DFT results

PBEsol on r2SCAN+rVV10 geometries gives a polar Pca2_1 ZrO2(001) slab between the (110) faces of two molybdenum electrodes shorted together (8 cation planes thick, bcc Mo strained to fit the film, abrupt single-domain model, polarization counted from cubic fluorite, with 1/2 O added and 1/2 H added for each outermost cation at its top interface, polarized away from the top interface) (remark: not checked against measurements; includes any change in the interface's reconstruction) an uncorrected OH incorporation energy at the interface, relative to the stoichiometric interface and to O2 and H2 at 0 K of -4.35 eV per OH added.